Computed values

According to r²SCAN-D4/SMD//B3LYP-D4, HF2⁻ attack on Ge(OH)3-Cl in water leading to Ge–Cl cleavage (associative pathway, 3 additional explicit waters, etchant concentration 1 mol/L) (remark: this method missed its lab check) has a Gibbs energy of the reactant complex relative to the separated reactants (25 °C) of -5.2 kJ/mol, a Gibbs energy of the first transition state relative to the separated reactants (Ge-F forms and H transfer, 25 °C) of 9.0 kJ/mol, a Gibbs energy of the intermediate relative to the separated reactants (adduct, 25 °C) of -17.1 kJ/mol, a Gibbs energy of the second transition state relative to the separated reactants (Ge-Cl breaks, 25 °C) of -7.8 kJ/mol and a Gibbs energy of the product complex relative to the separated reactants (25 °C) of -32.2 kJ/mol.
According to r²SCAN-D4/SMD//B3LYP-D4, Ge–Ge oxidation by H2O2(aq) in the GeH2F-GeH3 cluster model of Ge (multistep oxidation in 1 M etchant with 3 extra explicit solvent waters) (remark: this method missed its lab check) has a Gibbs energy of the reactant complex relative to the separated reactants (25 °C) of 24.4 kJ/mol, a Gibbs energy of the intermediate relative to the separated reactants (adduct, 25 °C) of 53.0 kJ/mol, a Gibbs energy of the second transition state relative to the separated reactants (2 Ge-O bonds form, Ge-Ge breaks and O-O breaks, 25 °C) of 81.8 kJ/mol and a Gibbs energy of the product complex relative to the separated reactants (25 °C) of -345.3 kJ/mol.
At the ωB97M-V/C-PCM//B3LYP-D4 level, aqueous Si-N acid hydrolysis of Si(NH2)2(OH)-NHSiH3 (SiN cluster model) with H3O⁺ (no further explicit waters, etchant at 1 mol/L, associative path) (remark: this method missed its lab check; with so few waters the separated reactants lie too high, so the etchant seems too reactive) shows a Gibbs energy of the reactant complex relative to the separated reactants (25 °C) of -109.3 kJ/mol, a Gibbs energy of the first transition state relative to the separated reactants (Si-O forms and H transfer, 25 °C) of -39.7 kJ/mol, a Gibbs energy of the first intermediate relative to the separated reactants (adduct, 25 °C) of -156.3 kJ/mol, a Gibbs energy of the second transition state relative to the separated reactants (H transfer, 25 °C) of -36.7 kJ/mol, a Gibbs energy of the second intermediate relative to the separated reactants (adduct, 25 °C) of -137.7 kJ/mol and a Gibbs energy of the third transition state relative to the separated reactants (Si-N breaks, 25 °C) of -118.2 kJ/mol.
According to ωB97M-V/C-PCM//B3LYP-D4, the cleavage of the Zn–O bond in the Zn(OH)(H2O)2–OIn(OH)2(H2O) cluster (a model of In, Ga, Zn or Sn oxide, e.g. IGZO or ITO) by aqueous HF2⁻ (microsolvated by 3 extra waters, 1 mol/L etchant, metal binds the entering ligand first) (remark: this method missed its lab check; includes the metal's uptake of water; the metal may hold too few waters; forms with a further bridge, which can be much lower, were left out) has a Gibbs energy of the reactant complex relative to the separated reactants (25 °C) of -42.5 kJ/mol, a Gibbs energy of the first transition state relative to the separated reactants (Zn-F forms, 25 °C) of -6.9 kJ/mol, a Gibbs energy of the first intermediate relative to the separated reactants (with the bond whole and a new group other than water on the metal, 25 °C) of -48.4 kJ/mol, a Gibbs energy of the second transition state relative to the separated reactants (Zn-F forms, 25 °C) of -30.2 kJ/mol, a Gibbs energy of the second intermediate relative to the separated reactants (with the bond whole and a new group other than water on the metal, 25 °C) of -45.1 kJ/mol and a Gibbs energy of the third transition state relative to the separated reactants (Zn-O breaks, 25 °C) of -17.0 kJ/mol.
At the ωB97M-V/SMD//B3LYP-D4 level, Ge–Ge oxidation by H2O2(aq) in the Ge(OH)3-GeH3 cluster model of Ge (multistep oxidation in 1 M etchant with 3 extra explicit solvent waters) (remark: this method missed its lab check) shows a Gibbs energy of the reactant complex relative to the separated reactants (25 °C) of 21.5 kJ/mol, a Gibbs energy of the intermediate relative to the separated reactants (adduct, 25 °C) of 84.7 kJ/mol, a Gibbs energy of the second transition state relative to the separated reactants (Ge-O forms, Ge-Ge breaks and O-O breaks, 25 °C) of 125.1 kJ/mol and a Gibbs energy of the product complex relative to the separated reactants (25 °C) of -347.2 kJ/mol.
According to ωB97M-V/C-PCM//B3LYP-D4, the aqueous oxidation of the Ge-Ge bond of GeH2(GeH3)-GeH3 (a cluster model of germanium) by H2O2 (3 further explicit waters, etchant at 1 mol/L, one-step oxidation) (remark: this method missed its lab check) has a Gibbs energy of the reactant complex relative to the separated reactants (25 °C) of 47.3 kJ/mol and a Gibbs energy of the product complex relative to the separated reactants (25 °C) of -307.0 kJ/mol.
According to DLPNO-CCSD(T)/CBS//B3LYP-D4 plus ωB97M-V/SMD solvation, the aqueous cleavage of the Si-H bond of SiH(SiH3)2-H (a cluster model of silicon) by water (helped by F⁻) (associative pathway, 3 additional explicit waters, etchant concentration 1 mol/L) (remark: this method missed its lab check) has a Gibbs energy of the reactant complex relative to the separated reactants (25 °C) of 32.5 kJ/mol, a Gibbs energy of the first transition state relative to the separated reactants (Si-O forms and 2 H transfers, 25 °C) of 111.1 kJ/mol, a Gibbs energy of the intermediate relative to the separated reactants (adduct, 25 °C) of 107.7 kJ/mol, a Gibbs energy of the second transition state relative to the separated reactants (Si-H breaks and 2 H transfers, 25 °C) of 130.2 kJ/mol and a Gibbs energy of the product complex relative to the separated reactants (25 °C) of -21.0 kJ/mol.
At the LC-ωPBE-D3(BJ)/SMD//B3LYP-D4 level, the aqueous cleavage of the Ge-Ge bond of GeH2(GeH3)-GeH3 (a cluster model of germanium) by two HF (microsolvated by 3 additional H2O, c(preassociated etchant) = 1 mol/L, direct path without an adduct) (remark: this method missed its lab check) shows a Gibbs energy of the reactant complex relative to the separated reactants (25 °C) of 30.1 kJ/mol, a Gibbs energy of the transition state relative to the separated reactants (Ge-F forms, Ge-Ge breaks and 5 H transfers, 25 °C) of 175.0 kJ/mol and a Gibbs energy of the product complex relative to the separated reactants (25 °C) of 39.9 kJ/mol.
According to r²SCAN-D4/SMD//B3LYP-D4, the aqueous cleavage of the Si-H bond of SiF3-H by F⁻ (3 further explicit waters, etchant at 1 mol/L, associative path) (remark: this method missed its lab check) has a Gibbs energy of the reactant complex relative to the separated reactants (25 °C) of 24.6 kJ/mol, a Gibbs energy of the first intermediate relative to the separated reactants (adduct, 25 °C) of -34.7 kJ/mol, a Gibbs energy of the second transition state relative to the separated reactants (Si-O forms, 25 °C) of -15.7 kJ/mol, a Gibbs energy of the second intermediate relative to the separated reactants (adduct, 25 °C) of -22.8 kJ/mol, a Gibbs energy of the third transition state relative to the separated reactants (Si-H breaks and 3 H transfers, 25 °C) of 19.0 kJ/mol and a Gibbs energy of the product complex relative to the separated reactants (25 °C) of -125.3 kJ/mol.
According to ωB97M-V/C-PCM//B3LYP-D4, the aqueous cleavage of the Si-N bond of Si(NH2)3-N(SiH3)2 (a cluster model of silicon nitride) by water (helped by F⁻) (3 further explicit waters, etchant at 1 mol/L, associative path) (remark: this method missed its lab check) has a Gibbs energy of the reactant complex relative to the separated reactants (25 °C) of 34.3 kJ/mol, a Gibbs energy of the first transition state relative to the separated reactants (Si-O forms and 2 H transfers, 25 °C) of 97.9 kJ/mol, a Gibbs energy of the intermediate relative to the separated reactants (adduct, 25 °C) of 10.3 kJ/mol, a Gibbs energy of the second transition state relative to the separated reactants (Si-N breaks and 2 H transfers, 25 °C) of 103.6 kJ/mol and a Gibbs energy of the product complex relative to the separated reactants (25 °C) of -2.8 kJ/mol.
According to LC-ωPBE-D3(BJ)/SMD//B3LYP-D4, the aqueous cleavage of the Si-P bond of SiH2(OH)-PH2 (a cluster model of phosphorus-doped silicon) by F⁻ (associative pathway, 3 additional explicit waters, etchant concentration 1 mol/L) (remark: this method missed its lab check) has a Gibbs energy of the reactant complex relative to the separated reactants (25 °C) of 24.7 kJ/mol, a Gibbs energy of the first transition state relative to the separated reactants (Si-F forms, 25 °C) of 47.5 kJ/mol, a Gibbs energy of the first intermediate relative to the separated reactants (adduct, 25 °C) of 34.5 kJ/mol, a Gibbs energy of the second transition state relative to the separated reactants (Si-P breaks, 25 °C) of 57.2 kJ/mol, a Gibbs energy of the second intermediate relative to the separated reactants (with the bond broken and a new group on the center, 25 °C) of 44.8 kJ/mol and a Gibbs energy of the third transition state relative to the separated reactants (H transfer, 25 °C) of 43.8 kJ/mol.
According to r²SCAN-D4/SMD//B3LYP-D4, the aqueous cleavage of the Si-Si bond of SiH(OH)-SiH2 in the ring SiH(OH)(SiH2)4 (a cluster model of amorphous silicon) by HF (associative pathway, 3 additional explicit waters, etchant concentration 1 mol/L) (remark: this method missed its lab check) has a Gibbs energy of the reactant complex relative to the separated reactants (25 °C) of 15.9 kJ/mol, a Gibbs energy of the first transition state relative to the separated reactants (Si-F forms and 2 H transfers, 25 °C) of 47.1 kJ/mol, a Gibbs energy of the first intermediate relative to the separated reactants (adduct, 25 °C) of 43.8 kJ/mol, a Gibbs energy of the second transition state relative to the separated reactants (Si-Si breaks, 25 °C) of 69.9 kJ/mol, a Gibbs energy of the second intermediate relative to the separated reactants (with the bond broken and a new group on the center, 25 °C) of 46.8 kJ/mol and a Gibbs energy of the product complex relative to the separated reactants (25 °C) of -89.7 kJ/mol.